Calculated properties

MACE-MPA-0 (machine-learned potential) run on Hf₂RuPdP₂ (Ama2) finished: formation energy = -0.63 eV per atom
vdW-DF2 run on La4WSe2S (Fmmm) (remark: doubtful: it includes the strain energy of another functional's geometry) finished: formation energy = -1.25 eV per atom
N12 run on C₁₂H₈Br₂AuN₄ (P1̄) (remark: doubtful: it includes the strain energy of another functional's geometry) finished: formation energy = 0.04 eV per atom
DFT-PBEsol run on ZrRuCoGa (F4̄3m) finished: formation energy = -0.53 eV per atom
DFT (LDA) run on Pt₂NiAg₃ (C2/m) (remark: doubtful: it includes the strain energy of another functional's geometry) finished: formation energy = 0.06 eV per atom
PBEsol+D3 run on RbBaCl3 (R-3) (remark: doubtful: it includes the strain energy of another functional's geometry) finished: formation energy = -2.56 eV per atom
vdW-DF2 run on Zr4RuAlC2 (P-6m2) (remark: doubtful: it includes the strain energy of another functional's geometry) finished: formation energy = -0.61 eV per atom
RPA@r2SCAN run on CsNaOsO₄ (I4̄) (remark: doubtful: it includes the strain energy of another functional's geometry) finished: formation energy = -1.41 eV per atom
vdW-DF3-opt2 run on ZrSe₂ (R3̄m) finished: formation energy = -1.36 eV per atom
DFT-PBEsol run on Pt5NiSb (P4/mmm) finished: formation energy = -0.13 eV per atom
r2SCAN-L run on Pu₂Pt₂Ge (P4/mbm) (remark: not the ground state; doubtful: it includes the strain energy of another functional's geometry) finished: formation energy = -0.85 eV per atom
vdW-DF3-opt2 run on Mg₅ZnSSe₅ (R3) (remark: doubtful: it includes the strain energy of another functional's geometry) finished: formation energy = -1.22 eV per atom